First-principles data

tetragonal GeO₂, Cu incorporated on the Ge sublattice (CuGe), charge -2, spin 1/2, about C2h symmetry, nucleus: Cu with 6 O at 1.95 to 2.05 Å, part of the defect and with the most spin
functional: HSE06
remark: transition-metal guests' couplings missed their lab check; much of the isotropic part may be the PAW potential's error; the orbital term is left out, and may be large
smallest-magnitude principal value of the ⁶³Cu hyperfine tensor: -272 MHz
middle-magnitude principal ⁶³Cu HFCC: 311 MHz
principal copper-63 hyperfine component of greatest magnitude: -768 MHz
⁶³Cu Fermi contact term due to core polarisation: -248 MHz